Calculated properties

[r2SCAN] CsTa14Si14N35 in P3: bulk modulus = 77 GPa